rhombohedral ScPt4Al3 [R-3m, rhombohedral], (11-20) slab, 4.3-Å-thick slab / DFT (PBEsol) (remark: doubtful) / density of states N(E) averaged over approximately EF ± 0.2 eV: 0.611 states/eV per atom
rhombohedral ScPd4Ga2Al [R-3m, rhombohedral], (10-10) slab, 5.1-Å-thick slab / r2SCAN meta-GGA / mean distance to the closest neighbouring atom: 2.545 Å / film thickness measured between the outermost atomic centers: 4.051 Å / minimum interatomic distance: 2.471 Å